Simulation summary

formula & space group & system & theory & remark & result \\
\hline
non-crystalline HfOF₂ & - & ligand transfer F* + Hhfac → hfac* + HF, which hands hfac to a top Hf atom (originally bonded to 6 F), 1.39 nm² surface cell & HSE06-D3(BJ)//r²SCAN+rVV10 & r2SCAN+rVV10 missed its lab check on barriers; a higher saddle may lie on the way; one site of one small amorphous model; the barrier may be largely the molecule's release from another site & activation barrier relative to the adsorbed state 1.45 eV; TS energy relative to separated reactants -0.17 eV; reverse activation barrier relative to the adsorbed products 0.33 eV; overall energy barrier, desorption included (largest energy rise from any state to any later state) 1.53 eV \\
SiH₃F on the Si-terminated PtSi(011) surface (axes b < a < c) & - & - & r²SCAN+rVV10//rev-vdW-DF2 & the same calculation in rev-vdW-DF2 missed its lab check & adsorption energy, with more negative values meaning stronger binding -0.28 eV; formation energy w.r.t. HF(g) + SiH₄(g) + H₂(g) -1.43 eV \\
amorphous WO3 with 4.1 OH per nm² (a model of tungsten's native oxide) & - & reaction Mo(CO)6 → Mo(CO)5* + CO, 1.46 nm² cell, gas at 10 Pa & transition-state theory on r²SCAN+rVV10 & this method missed its lab check on sticking probabilities; an approximate top, which may be no true saddle; one patch of a glass that a learned potential made & activation energy for reaction out of the adsorbed state from the Arrhenius equation at 250 °C 1.20 eV; log10 of the pre-exponential factor for the reaction from the adsorbed state in s⁻¹ at 250 °C 13.1; log10 of the rate constant from the adsorbed state in s⁻¹ at 250 °C 1.5; log10(k_rev/s⁻¹) at 250 °C 8.9; base-10 logarithm of the reactive sticking coefficient, 250 °C -10.3 \\
Al(dmap)(CH3)2 adsorbed on Cu(111) & - & dmap: 1-dimethylamino-2-propoxide & RPBE//rev-vdW-DF2 & the same calculation in rev-vdW-DF2 missed its lab check & adsorption energy, with more negative values meaning stronger binding 0.46 eV; formation energy referenced to solid Al and gas-phase CH₄, H₂O, NH₃ and H₂ 6.27 eV \\
Cl-loss channel forming GaH₂⁻ in DEA to gaseous GaH₂Cl & - & - & B2GP-PLYP-D3(BJ)//ωB97X-D3(BJ) & not checked against measurements & thermodynamic energy threshold E_thr at 0 K 3.47 eV \\
a-In-Ga-O (cation ratio In:Ga = 1:2) & - & O atom (bonded to 1 In and 2 Ga; 3.31 Å from the defect) at interstitial H (charge +1; as a hydroxyl; nearest metals Ga at 2.5 Å, Ga at 2.6 Å, In at 2.7 Å, Ga at 2.7 Å and In at 2.9 Å) & r²SCAN & such values missed their lab check; a learned potential made the glass; includes a lasting rearrangement of the glass & C_Q(¹⁷O) 5.44 MHz; EFG asymmetry parameter η 0.21 \\
an As dangling bond (backed by two Ga and one In) near the interface of Al2O3 on In0.5Ga0.5As(110) & - & 0.6 Å into the In0.5Ga0.5As from interface 1, the upper (110) face of In0.5Ga0.5As against Al2O3 & HSE06 & one site in one model; the defect moves or rebonds away from this site; a charge may be bound only by the small cell; this method failed its lab check on Si and SiC & (0/-1) charge transition level above the VBM of In₀.₅Ga₀.₅As 0.00 eV; depth of the (0/-1) level below the In₀.₅Ga₀.₅As conduction band minimum 0.52 eV; (0/-1) charge transition level above the VBM of amorphous Al₂O₃ 4.11 eV; CTL (0/-1) depth below the a-Al₂O₃ CBM 1.33 eV \\
H-terminated Ru(0001) with one H atom in every fcc hollow & - & reaction SiMe3(NMe2) → C5H14NSi* + H* (by C-H scission; SiMe3(NMe2) = (dimethylamino)trimethylsilane), lateral cell area 1.01 nm², under 10 Pa of gas & transition-state theory on rev-vdW-DF2//r²SCAN+rVV10 & this method missed its lab check on sticking probabilities; a structure isn't fully relaxed; another reaction may be faster; assumes that the H is carried off; the saddle may be that of another motion & log10 of net reaction events per site per second at 150 °C, disregarding competing reactions -9.1; log10 of net reaction events per site per second at 250 °C, disregarding competing reactions -7.5; log10 of net reaction events per site per second at 350 °C, disregarding competing reactions -6.4; log10 of net reaction events per site per second at 450 °C, disregarding competing reactions -5.6 \\
the gas-phase reaction MoO2Br2 + Si(OSiH3)3 → MoO2Br + SiBr(OSiH3)3 & - & second reactant: a molecular model of an E′ centre, which is a threefold Si with an unpaired electron; surface modeled: silica & ωB97X-D3(BJ) & - & Hirshfeld stockholder charge on the first product's molybdenum atom 0.83 e; new Si–Br bond length in the second product 2.22 angstrom; MBO of the newly formed Si–Br bond in product 2 1.08; Hirshfeld (stockholder) charge on the reaction-centre Si of the second product 0.55 e \\
Rh₃La & #166 & after r2SCAN structural relaxation & r²SCAN & - & vF (Fermi-surface average) 3.31 ×10⁵ m/s \\
V_O in a-In-Ga-O (In:Ga = 3:1) & - & N = 180 atoms, sample 8, EF − E_CBM = 0, with respect to ½O₂ & HSE06 & a learned potential made the glass; not checked against measurements; corrected for the glass's own relaxation & E_f + Em (lowest formation energy, long-range migration barrier), q = +2 2.72 eV \\
C₂H₅* → C₂H₄* + H* on Si-terminated TiSi(210) (b < c < a) & - & - & optB88-vdW//rev-vdW-DF2 & not checked against measurements & surface reaction energy ΔE, each adsorbate in its own cell 0.34 eV \\